Simulation summary

harmonic transition-state theory on optB88-vdW//rev-vdW-DF2 gives the Mo(CH3)I3* fragmentation step giving MoI3* + CH3* on an Mo(110) slab (remark: the same calculation in rev-vdW-DF2 missed its lab check on barriers; a bond is so stretched that an adsorbate may be little more than its pieces; DFT didn't follow the whole path; the saddle is mainly another motion than the bond's breaking; further bonds break past the saddle) a log10 of the backward rate constant in site⁻¹ s⁻¹ at 300 °C and unit coverages of 3.6. r2SCAN with semicore states predicts that an In atom (bonded to 5 O at 2.02 to 2.29 Å) in amorphous InGaZnO4 (melt-quench model no. 2, without defects) (remark: such values missed their lab check, which had only other elements; a learned potential made the glass) has a ¹¹⁵In nuclear quadrupole coupling constant (C_Q) of 186 MHz. DD-r2SCAN predicts that a silicon-site vacancy adjacent to a substitutional fluorine impurity at the oxygen site in orthorhombic Si2N2O (Cmc21, No. 36) (energetically preferred configuration in each charge state) (remark: the supercell may bias an open shell's anisotropy; not checked against measurements) has a change in formation energy per unit tensile biaxial strain in the (001) plane for charge state -1 with the Fermi level at the valence band maximum of -96 meV/% and a ∂E_form/∂ε for [100] uniaxial loading with free lateral relaxation, tensile strain positive, charge -1, Fermi energy at the VBM of -70 meV/%. rev-vdW-DF2 gives the ScSi(010) slab with one W atom substituted at the Si site 0.4 Å below its Sc-terminated surface (axes c < a < b) (remark: this method missed its lab check on pure metals) an energy to replace one silicon atom with tungsten using the elemental solids as reservoirs of 3.57 eV. r2SCAN+rVV10 predicts that a C atom (in C4H9O; bonded to 3 H and C) of reacted butanal (turned into C4H9O (with H from the slab, on Ru)) on Ru(0001) with one fcc-bound H atom per top-layer Ru atom (at a coverage of 0.99/nm²) (remark: other products may be lower) has a C-H bond distance of 1.09 Å, an interatomic distance between bonded C atoms of 1.52 Å and a height along the surface normal, measured from the adsorbate-free slab's topmost heavy atom of 4.2 Å. r2SCAN+rVV10 gives the reaction Ge-H* + MoO2Cl2 → Ge-MoO2Cl* + HCl (ligand exchange on a hydrogen-ended surface) on Ge(100)-(2×1), with one H on each dimer atom (1.28 nm² cell) a d(H–Cl) at the TS (bond formed) of 1.53 Å, a d(Mo–Ge) at the TS (bond formed) of 2.74 Å, a R(Ge-H) in the transition-state geometry, bond broken of 1.92 Å, a R(Mo-Cl) in the transition-state geometry, bond broken of 2.63 Å and a minimum possible magnitude of the imaginary frequency at the saddle point of 408 cm⁻¹. ωB97X-D3(BJ) predicts that the gas-phase ligand-exchange reaction ZrCl4 + AlI3 → ZrCl3I + AlClI2 has an entropy change of the reaction at 298 K and 1 bar of 20.0 J/(mol K) and a ΔZPE_rxn of 0.2 kJ/mol. PBEsol gives monoclinic HfO2, space group P21/c (epitaxial constraint: polar phase (001), biaxial strain -1%, orientation chosen by lowest energy for this phase) (remark: not checked against measurements) a relative energy with respect to the ferroelectric Pca2_1 film of -52.2 meV per formula unit. transition-state theory on ωB97M-V//r2SCAN+rVV10 predicts that the reaction NH2* + Si(nBu)(OH)3 → C4H11O3Si* + NH3 (Si(nBu)(OH)3 = butyltrihydroxysilane) on amorphous Si3N4 surface with 4.3 NH2 nm⁻² and 4.3 NH nm⁻² (at a gas pressure of 10 Pa, in a 1.16 nm² simulation cell) (remark: r2SCAN+rVV10 missed its lab check on sticking probabilities; its edge-sharing tetrahedra may be unusually reactive; one patch of a glass that a learned potential made; the slab has a lower form; with estimated vibrations) has a log10 of the net rate per site in s⁻¹ at 150 °C, ignoring competing reactions of -1.4, a log10 of the net rate per site in s⁻¹ at 250 °C, ignoring competing reactions of -1.7, a log10 of the net rate per site in s⁻¹ at 350 °C, ignoring competing reactions of -2.0 and a log10 of the net rate per site in s⁻¹ at 450 °C, ignoring competing reactions of -2.3. a mean-field microkinetic model on rev-vdW-DF2 (worse than guessing on published processes) predicts that three-step thermal ALD of CoAl on the Al/Co-terminated (110) surface of CoAl with Co(acac)3, Al(CH3)3 and H2 pulsed in that order (doses: 10 Pa for 2 s then 100 Pa for 10 s then 100 Pa for 10 s, with 5 s purges, acac: acetylacetonate) (remark: this model missed its lab check; the model has no sink for the precursor's carbon, so any that stays limits growth; the cycles deposit an excess of the co-reactant's metal, with solid Al4C3 favoured; not yet steady) has a net growth per cycle (GPC) of Al at 300 °C of 1.7 atoms/nm² and a net growth per cycle (GPC) of Co at 300 °C of 0.00 atoms/nm². RPBE predicts that an N DB with two Si back bonds near the Si3N4/GaN interfaces on the polar faces (4.8 Å into the amorphous Si3N4 from interface 2, the N face, (000-1), of GaN against Si3N4, total charge 0, reaction: N-H + H′2 → N-H′ + HH′) (remark: one path at one site in one model; not checked against measurements) has an EIS − [E(neutral passivated site) + E(H2, gas)] of 1.01 eV and an energy of the final configuration relative to an isolated uncharged passivated centre and one H2 molecule in vacuum of 1.01 eV. ωB97M-V/SMD//B3LYP-D4 predicts that the fourth intermediate in the aqueous cleavage of the Ge-N bond of Ge(OH)3-NH2 (a cluster model of the oxidised surface of a nitride of Ge) by H2O2 (keeping its O-O bond) (3 further explicit waters, etchant at 1 mol/L, associative path; at this point: adduct) has a Ge-N WBO (bond to leaving group) of 0.46, a partial charge on the central Ge from IAO population analysis of 1.70 e and an IAO-derived partial atomic charge on the N being displaced of -0.75 e. HISS gives a substitutional osmium impurity at the gallium site in GaN (spin magnetic moments of 1 and 0 μB in charge states +2 and +1, respectively) (remark: such values missed their lab check) a relaxation energy in charge state +2, from the equilibrium geometry of charge state +1 of 0.57 eV, a Huang–Rhys factor S for relaxation in charge state +2 from the geometry of charge state +1 of 11, an effective harmonic phonon energy of the q = +2 potential energy curve in the +2/+1 configuration coordinate diagram of 43 meV, a relaxation energy in charge state +1, from the equilibrium geometry of charge state +2 of 0.59 eV, a Huang–Rhys factor S for relaxation in charge state +1 from the geometry of charge state +2 of 12 and an effective harmonic phonon energy of the q = +1 potential energy curve in the +2/+1 configuration coordinate diagram of 44 meV. optB88-vdW//rev-vdW-DF2 predicts that the reaction Al(acac)(CH3)2* → Al(CH3)2* + acac* on Al-terminated RuAl(100) (acac: acetylacetonate) (remark: this method puts whole depositions too far uphill) has a ΔE of reaction with adsorbates at infinite separation of 1.72 eV. harmonic transition-state theory on r2SCAN+rVV10//rev-vdW-DF2 predicts that SiCl3N(CH3)2(ads) → N(CH3)2(ads) + SiCl3(ads) on IrSi(011) with Si termination, axes b < a < c (remark: the same calculation in rev-vdW-DF2 missed its lab check on barriers; only an estimate, as no saddle converged; further bonds break past the saddle) has a log10 of the forward rate constant in s⁻¹ at 200 °C of 8.1, a log10 of the forward rate constant in s⁻¹ at 300 °C of 8.9, a log10 of the forward rate constant in s⁻¹ at 400 °C of 9.4, a log10 of the backward rate constant in site⁻¹ s⁻¹ at 300 °C and unit coverages of -2.6 and a reactive sticking coefficient at 300 °C (log10) of 0.0. PBE0-D3(BJ) on r2SCAN+rVV10 geometries predicts that the reaction Hf-O + H2O → Hf-OH + H-O of one molecule with one Hf-O bond in a-Hf2Si2O5N2 (attack on the Hf of an HfO6 unit at one 2.21 Å bond chosen for a low saddle point, leaving O shared by 3 Hf at 99° and 137° to that bond) (remark: not checked against measurements; a learned potential made the glass; other bonds change too; the search is unsure in glasses with a metal) has an energy of the pre-reaction complex relative to the gas-phase molecule and the bare glass of -1.67 eV.